First-principles data

Q: What does HSE06 ΔSCF on r²SCAN+rVV10 geometries give for an O atom (in O4Ru; bonded to Ru, and to C of the surface) of reacted RuO4 (turned into CH3O4Ru (with CH3 from the slab, on Si)) on amorphous SiO2 with 2.1 OSiMe3 and 2.1 OH per nm² (coverage 0.69 per nm²) (remark: not checked against measurements; one small patch, and a learned potential made the glass; the surface is metastable, as it has a lower form; other products may be lower)?
A: The core-level O 1s binding-energy shift (relative to O bonded to Ru in gaseous RuO4) is -2.40 eV.

Q: What does transition-state theory on optB88-vdW//r²SCAN+rVV10 (no better than guessing on published processes) give for the initial uptake of MoO2Cl2 with no inhibitor on pristine Ir(111) compared to a-HfO$_{2}$ with a surface OH density of 6.7 per nm² (precursor at 10 Pa) (remark: r2SCAN+rVV10 missed its lab check on sticking probabilities; first steps on ideal surfaces, not a film's selectivity; one patch of a glass that a learned potential made; the limits are for a further step that takes 1 s or no time; this approach missed its lab check on selectivity; uptake on Ir(111) may be too high)?
A: The lower limit of log10 of the uptake rate on Ir(111) over that on HfO2 (400 °C) is -3.9, the lower limit of log10 of the uptake rate on Ir(111) over that on HfO2 (550 °C) is -6.3, the upper limit of log10 of the uptake rate on Ir(111) over that on HfO2 (400 °C) is 0.0 and the upper limit of log10 of the uptake rate on Ir(111) over that on HfO2 (550 °C) is 0.1.

Task: estimate the rev-vdW-DF2 result for the reaction Mo(OH)Cl4* + H* → MoCl4* + H2O* on Mo(321) (remark: this method puts whole depositions too far uphill).
Answer: reaction energy (each species adsorbed separately) 0.88 eV

Task: estimate the harmonic transition-state theory on rev-vdW-DF2 result for the reaction Rh(acac)(cod)* → Rh(cod)* + acac* on Rh(111) precovered with 1.3 acac per nm² (1.57 nm² cell, acac: acetylacetonate, cod: 1,5-cyclooctadiene) (remark: this method missed its lab check on clean surfaces' barriers; may be too fast, as any rise to the separated fragments isn't counted).
Answer: log10 of the forward rate constant in s⁻¹ (200 °C) 9.6, log10 of the forward rate constant in s⁻¹ (300 °C) 10.3, log10 of the forward rate constant in s⁻¹ (400 °C) 10.8 and log10 of the reaction probability per collision from the gas (300 °C, if the layer doesn't block it) 0.0

Q: What does r²SCAN+rVV10//rev-vdW-DF2 give for CH$_{3}$CH(CH$_{3}$)NCH$_{2}$/NiSi(111) with mixed Ni/Si termination (remark: the same calculation in rev-vdW-DF2 missed its lab check)?
A: The adsorption energy (negative if bound) is -2.82 eV and the formation energy (against CH4(g), NH3(g) and H2(g)) is 1.89 eV.

Q: What does DFT-LDA give for polar orthorhombic (Pca21) ZrO2 with Ti on 12.5% of the cation sites (stress-free, one quasi-random Zr28Ti4O64 cell)?
A: The mean static permittivity (at fixed strain) is 28.4, the static permittivity along the long axis a (at fixed strain) is 24.2, the static permittivity along b (at fixed strain) is 31.2 and the static permittivity along the polar axis c (at fixed strain) is 29.9.

Q: What does PBEsol on r²SCAN geometries give for vacancy-mediated migration of germanium in TiSi$_{2}$ (Fddd) (on Si's site, paired with a vacancy of Si, axes a < b < c) (remark: not checked against measurements; activation energies built on it missed their lab check)?
A: The migration barrier (within the (001) plane) is 0.67 eV, the upper bound on the migration barrier (in all three dimensions) is 0.79 eV and the top of the highest hop in which the guest moves (above the lowest guest-vacancy pair) is 0.51 eV.

Q: What does r²SCAN with semicore states give for an O atom (bonded to 2 Ga and 1 Zn at 1.84 to 2.03 Å) (the higher in coupling of 2 such) in gallium zinc oxide (amorphous, 5 Ga per 1 Zn) (defect-free, quenched sample 2) (remark: such values missed their lab check; a learned potential made the glass; the sign means little, as η is near 1)?
A: The quadrupole coupling C_Q of ¹⁷O is 2.32 MHz.

Q: What does r²SCAN+rVV10 give for the reaction [C4H10N]H* + RuO4 → [C4H10N]ORuO2(OH)* at a full inhibitor layer of butylamine (bound by BuNH2 → C4H11N*; 1.7 per nm²), less one molecule per cell, on amorphous Si3N4 with 4.3 NH2 and 4.3 NH per nm² (1.16 nm² cell) (remark: not checked against measurements; its edge-sharing tetrahedra may be unusually reactive; one patch of a glass that a learned potential made; the slab has a lower form)?
A: The reaction energy (from the separated reactants to the adsorbed products) is -2.23 eV.

Q: What does r2SCAN meta-GGA give for an unsupported (111) film with a thickness of 1.86 nm, made of Cu (Fm$\bar{3}$m) (9 atomic layers, 300 K, current along [10-1]) (remark: not checked against measurements)?
A: The ballistic conductance per width (Fermi level shifted by -0.2 eV) is 28.0 G₀/nm, the ballistic conductance per width (Fermi level shifted by -0.1 eV) is 28.2 G₀/nm, the ballistic conductance per width (Fermi level shifted by +0.1 eV) is 28.6 G₀/nm and the ballistic conductance per width (Fermi level shifted by +0.2 eV) is 28.9 G₀/nm.

Task: estimate the rev-vdW-DF2//r²SCAN+rVV10 result for the reaction OH(surface) + HF(g) → F(surface) + H2O(g) on hydroxylated α-Al$_{2}$O$_{3}$(0001) with 15.3 bridge-bonded OH per nm², in which 10.2 OH per nm² have been substituted by F (1.37 nm² cell) (remark: not checked against measurements).
Answer: mean reaction energy (from zero up to this coverage) -0.51 eV and mean reaction energy (from 5.1 per nm² up to this coverage) -0.37 eV

Q: What does ωB97M-V//ωB97X-D3(BJ) give for the gas-phase ion-pair formation e⁻ + HfCl4(NHMe2) → HfCl3(NHMe2)⁺ + Cl⁻ + e⁻ (remark: not checked against measurements)?
A: The thermochemical threshold energy at 0 K is 7.11 eV.

Q: What does rev-vdW-DF2 give for CH3NCH2 adsorbed on Mo/Si-terminated tetragonal MoSi2(110)?
A: The shortest bond from adsorbate C to surface Si is 1.94 Å, the shortest bond from adsorbate C to surface Mo is 2.64 Å, the shortest bond from adsorbate N to surface Si is 1.85 Å, the shortest bond from adsorbate N to surface Mo is 2.34 Å, the longest C-H bond length within the adsorbate is 1.15 Å and the C-N bond length within the adsorbate is 1.47 Å.

Q: What does ωB97M-V//ωB97X-D3(BJ) give for the gas-phase dissociation Sn(NHMe)4⁺ → Sn(NHMe)3⁺ + NHMe (remark: not checked against measurements)?
A: The dissociation energy at 0 K is 1.48 eV.

Task: estimate the r²SCAN+rVV10 result for HfO$_{2}$:Al,F (antipolar Pbca, Al = 3.12% of cations, F = 1.56% of anions) (stress-free, one quasi-random Hf31AlO63F cell).
Answer: effective coordination number of Al 4.9, mean bond length of Al 1.936 Å, effective coordination number of Hf 6.9, mean bond length of Hf 2.132 Å, effective coordination number of O 3.4 and mean bond length of O 2.124 Å

Q: What does a collision-limit estimate on PBE0-D3(BJ) give for the gas-phase reaction V(SMe)4 → V(SMe)3 + SMe (remark: not checked against measurements)?
A: The log10 of an upper bound on the high-pressure rate constant in s⁻¹ (200 °C) is -8.3, the log10 of an upper bound on the high-pressure rate constant in s⁻¹ (300 °C) is -3.5 and the log10 of an upper bound on the high-pressure rate constant in s⁻¹ (400 °C) is -0.1.

Task: estimate the r²SCAN+rVV10 result for polar orthorhombic (Pca21) Hf0.5Zr0.5O2 with uncompensated vacancies on 3.12% of the O sites (stress-free, one quasi-random Hf16Zr16O62 cell) (remark: not checked against measurements).
Answer: lattice constant a 5.247 Å, lattice constant b 5.041 Å and lattice constant c 5.044 Å

Task: estimate the HSE06 on r²SCAN+rVV10 geometries result for layered hexagonal (held flat) AlN with Cr on 41.7% of the cation sites (stress-free, one quasi-random Al28Cr20N48 cell) (remark: not checked against measurements; an electronic state is unsure).
Answer: highest filled level relative to the wurtzite phase's (aligned at the anions) -0.55 eV and lowest empty level relative to the wurtzite phase's (aligned at the anions) 0.04 eV

Q: What does r²SCAN ΔSCF on r²SCAN+rVV10 geometries give for an N atom (in C8H25N4Zr; bonded to H, 2 C and Zr; donating an H bond to O) of reacted Zr(NMe2)4 (turned into C8H25N4Zr (with H from the slab, on O)) on Si(100)-(2×1) with every dimer capped by one OH and one H, the OH groups aligned on one side of the row (coverage 0.85 per nm²) (remark: its lab check passed, but had no case like this; other products may be lower)?
A: The core-level N 1s binding energy (from the vacuum level of the adsorbate-free surface, calibrated to one measured line) is 404.29 eV.

Q: What does ωB97M-V without VV10//ωB97X-D3(BJ) give for gaseous ZrCl3(NHMe) (name: trichloro(methylamido)zirconium) (remark: not checked against measurements)?
A: The mean static electronic polarizability is 15.5 Å³.

Task: estimate the HSE06 hybrid DFT result for near-interface N_O plus F in an a-Al$_{2}$O$_{3}$/a-InGaZnO$_{4}$ stack (0.2 Å into the amorphous InGaZnO4 from interface 1) (remark: one site in one model).
Answer: net spin moment (charge state -2) 0.00 μB

Q: What does transition-state theory on r²SCAN+rVV10 give for the reaction C2H5O* → C2H5* + O* at a full inhibitor layer of ethanol (bound by EtOH → C2H5O* + ½ H2; 5.7 per nm²) on Ru(0001) (clean surface) (1.57 nm² cell) (remark: this method missed its lab check on layers' densities and losses; the loss may only thin the layer; the product can fall back, so it assumes a further step that takes 1 s; the products may lie far above their lowest places; the reference surface relaxed to a lower form; with estimated vibrations)?
A: The log10 of the net rate per site in s⁻¹, ignoring competing reactions (150 °C) is -3.5, the log10 of the net rate per site in s⁻¹, ignoring competing reactions (250 °C) is -2.0, the log10 of the net rate per site in s⁻¹, ignoring competing reactions (350 °C) is -1.8 and the log10 of the net rate per site in s⁻¹, ignoring competing reactions (450 °C) is -1.6.

Task: estimate the r²SCAN-D4//PBE0-D3(BJ) result for the gas-phase reaction ReCl6 → ReCl5 + Cl (remark: spin-orbit coupling is treated only roughly).
Answer: bond dissociation enthalpy at 298 K 168.2 kJ/mol

Q: What does RPBE//r²SCAN+rVV10 give for the reaction HF(g) → HF(surface, split or whole) on AlN(10-10), with one OH on each top Al and one H on each top N, after adsorbing 1.1 HF per nm² (0.93 nm² cell) (remark: not checked against measurements; a rebuilt layer, which a real surface needn't reach; the starting surface has a lower form)?
A: The mean reaction energy (from zero up to this coverage) is -2.26 eV.